According to binary-encounter-Bethe (BEB) theory on G0W0 levels//ωB97X-D3(BJ), gaseous SiFClBrI (name: bromochlorofluoroiodosilane) (remark: not checked against measurements) has a total electron-impact ionization cross section at 100 eV of 15.0 Å², a total electron-impact ionization cross section at 200 eV of 11.5 Å², a total electron-impact ionization cross section at 500 eV of 6.61 Å² and a total electron-impact ionization cross section at 1000 eV of 3.97 Å².

According to binary-encounter-Bethe (BEB) theory on Hartree-Fock orbitals with an ωB97M-V threshold, gaseous NbCl5(OMe2) (name: pentachloro(dimethyl ether)niobium) (remark: not checked against measurements) has a total electron-impact ionization cross section at 100 eV of 24.7 Å², a total electron-impact ionization cross section at 200 eV of 19.6 Å², a total electron-impact ionization cross section at 500 eV of 11.5 Å² and a total electron-impact ionization cross section at 1000 eV of 6.96 Å².

According to binary-encounter-Bethe (BEB) theory on G0W0 levels//ωB97X-D3(BJ), gaseous ReO2F (name: fluorodioxorhenium) (remark: not checked against measurements) has a total electron-impact ionization cross section at 100 eV of 8.63 Å², a total electron-impact ionization cross section at 200 eV of 7.51 Å², a total electron-impact ionization cross section at 500 eV of 4.77 Å² and a total electron-impact ionization cross section at 1000 eV of 2.98 Å².

According to binary-encounter-Bethe (BEB) theory on Hartree-Fock orbitals with an ωB97M-V threshold, gaseous NbF5(NHMe2) (name: (dimethylamine)pentafluoroniobium) (remark: not checked against measurements) has a total electron-impact ionization cross section at 100 eV of 14.6 Å², a total electron-impact ionization cross section at 200 eV of 13.1 Å², a total electron-impact ionization cross section at 500 eV of 8.50 Å² and a total electron-impact ionization cross section at 1000 eV of 5.37 Å².

According to binary-encounter-Bethe (BEB) theory on G0W0 levels//ωB97X-D3(BJ), gaseous SiF3(OiPr) (name: trifluoro(isopropoxy)silane) (remark: not checked against measurements) has a total electron-impact ionization cross section at 100 eV of 15.0 Å², a total electron-impact ionization cross section at 200 eV of 12.8 Å², a total electron-impact ionization cross section at 500 eV of 8.01 Å² and a total electron-impact ionization cross section at 1000 eV of 4.99 Å².

According to binary-encounter-Bethe (BEB) theory on G0W0 levels//ωB97X-D3(BJ), gaseous GaCl3(py) (name: trichloro(pyridine)gallium) (remark: not checked against measurements) has a total electron-impact ionization cross section at 100 eV of 24.5 Å², a total electron-impact ionization cross section at 200 eV of 19.6 Å², a total electron-impact ionization cross section at 500 eV of 11.7 Å² and a total electron-impact ionization cross section at 1000 eV of 7.20 Å².